| Crystal | Case | Functional | Remark | Result |
|---|---|---|---|---|
| a 5-layer stack of MoS2 in AbA BcB CaC BcB AbA stacking | sites lettered from the bottom, anions in capitals | rev-vdW-DF2 | not checked against measurements | lattice constant (fixed at the lone layer's) 3.163 Å; interlayer binding energy (per interface) 22.66 meV/Å²; electrostatic potential step (vacuum above minus below) 0.0 mV; out-of-plane 2D polarization (positive upward) 0.000 pC/m |
| 5-layer stack of WSe2 in AbA CaC AbA BaB AcA stacking | site letters run upward through the stack, cations lowercase and anions uppercase | rev-vdW-DF2 | not checked against measurements | lattice constant (fixed at the lone layer's) 3.299 Å; interlayer binding energy (per interface) 22.63 meV/Å²; electrostatic potential step (vacuum above minus below) -53.2 mV; out-of-plane 2D polarization (positive upward) -0.471 pC/m |
| a parallel bilayer of BN sliding from Ab Bc to Ab Ca stacking | under a vertical pressure of 2 GPa, sites lettered from the bottom, anions in capitals | DFT (LDA) | not checked against measurements | lattice constant (fixed at the lone layer's) 2.489 Å; change in the electrostatic potential step (vacuum above minus below) -441.2 mV; switchable 2D polarization (half the magnitude of the change in the vertical dipole per area) 1.953 pC/m; sliding barrier 7.58 meV per unit cell; sliding barrier per area 1.412 meV/Å²; peak interlayer shear stress 489 MPa |
| R-type H-MoTe2 homobilayer undergoing interlayer translation from AbA BcB to AbA CaC registry | vertical pressure Pz = 4 GPa, site labels in bottom-up order, uppercase anions | rev-vdW-DF2 | not checked against measurements | lattice constant (fixed at the lone layer's) 3.523 Å; change in the electrostatic potential step (vacuum above minus below) 206.7 mV; switchable 2D polarization (half the magnitude of the change in the vertical dipole per area) 0.915 pC/m; 2D elastic constant C11 of one layer 88.5 N/m; 2D elastic constant C12 of one layer 19.6 N/m |